Calculated properties

When the band of the O-H stretch of OH bonded to Zr (the highest in wavenumber of 3 such; one mode per cell) at the reacting site before the step Zr-O-H* + Hf(NMe2)4 → Zr-O-Hf(NMe2)3* + HNMe2 (earlier: ZrCl4 binds at O-H and loses Cl as HCl, then H2O replaces the grafted group's Cl with OH, releasing HCl (three times)) on α-cristobalite SiO2(101) with 4.9 single silanols per nm² (1.6 nm² cell) is calculated with rev-vdW-DF2 (remark: not checked against measurements), the infrared intensity (per cell, field normal to the surface) is 120 km/mol.